[PW91] (1 0 0) AuCu2Sn surface (space group Ama2), 4.4 Å film: near-Fermi-level density of states (DOS, window half-width ≈ 0.2 eV) = 0.443 states/eV per atom
[MACE-MPA-0 (machine-learned potential)] Ca3GeS (space group Imma): bulk elastic modulus = 32 GPa
[LDA] Ga3AlN2P2 (space group Cm), (010) surface, 5.3 Å film: EA = 4.71 eV
[PBEsol] (1 0 0) Cd3SSeTe surface (space group Imm2), 4.4 Å film: EA = 3.84 eV
[RPBE] ordered Zn0.5Cd0.5Te (space group P-4m2): volume per atom = 34.2 Å³ per atom
[PBE] HfNi2Si2 (space group I4/mmm), neutral hafnium-on-nickel antisite, 25-atom cell, from the pure elements (remark: doubtful: it includes the strain energy of another functional's geometry): formation energy E_f = 3.14 eV
[PBEsol] (0001) alpha-quartz silicon(IV) oxide surface, 9.1 Å film: EA = 4.66 eV; vs measured: SiO2 (amorphous): electron affinity 0.9 eV (298 K)
[PBE] Pt2S2SeTe (space group P3m1), freestanding sheet, 1 layer: calculated VBM–CBM gap = 0.40 eV
[LDA] (0 0 1) rock-salt zirconium(III) nitride surface, 9.2 Å film: vacuum work function = 2.54 eV; vs measured: ZrN (Fm-3m): work function 3.9 eV
[PET-OMAD-S (machine-learned potential)] ordered Mg0.5Cd0.5Se (space group P63mc): enthalpy of formation = -0.89 eV/atom
[PET-OMAD-S (machine-learned potential)] (0 1 0) ordered W0.75Mo0.25Si2 surface (space group Cmmm), 11.8 Å film: specific surface energy = 2.46 J/m2
[HSE06@PBE] (1 0 1) RbInTe2 surface (space group I4/mcm), 5.6 Å film: EA = 2.32 eV
[PET-OMat-S (machine-learned potential)] LaPt5 (space group P6/mmm), strontium replacing lanthanum, 1 in 6: energy of substitution = 1.37 eV
[PBE] (1 0 0) TiVO4 surface (space group I-4m2), 3.8 Å film: net spin moment = 0.14 μ_B/atom
[r2SCAN] C15 Au2Na, neutral gold vacancy defect, 24-atom cell, Na-rich: formation energy E_f = 0.42 eV
[SevenNet-l3i5+D3(BJ) (machine-learned potential)] hexagonal tungsten silicide (space group P6222), neutral tungsten vacancy defect, 27-atom cell, W-rich: formation energy E_f = 2.53 eV
[HSE06@PBE] (10-10) wurtzite magnesium telluride surface (space group P63mc), 15.8 Å film: calculated lowest direct bandgap = 3.249 eV; vs measured: bulk MgTe (β, wurtzite, P63mc): band gap 3.49 eV (direct)
[revTPSS] Ta2MoSiN2 (space group Amm2): near-Fermi-level density of states (DOS, window half-width ≈ 0.4 eV) = 0.357 states/eV per atom
[r2SCAN] double perovskite barium magnesium tungstate, neutral barium vacancy defect, 30-atom cell, from the pure elements (remark: doubtful: it includes the strain energy of another functional's geometry): formation energy E_f = 9.88 eV
[r2SCAN] YSc2In2N5 (space group Imm2), carbon replacing nitrogen (site 1 of 5), 1 in 15: total magnetic moment per cell = 1 μB, highest spin moment of any atom = 0.479 μB
[PBE] Cu4Al (space group R-3m) (remark: doubtful): DOS(E_F) = 0.293 states/eV per atom
[r2SCAN] HfTi7Si8 (space group Pm): length of lattice vector a = 8.241 Å, b-axis lattice constant = 3.653 Å, unit-cell parameter c = 8.278 Å, cell angle beta (conventional cell) = 105.1 °
[r2SCAN] HfZr2TaS8, lutetium replacing zirconium (site 1 of 2) in a sheet, 1 in 4: near-Fermi-level density of states (DOS, window half-width ≈ 0.4 eV) = 0.197 states/eV per atom
[LDA] (0 0 1) Ta3Ge4Si2 surface (space group C2), 13.4 Å film: vacuum work function = 4.59 eV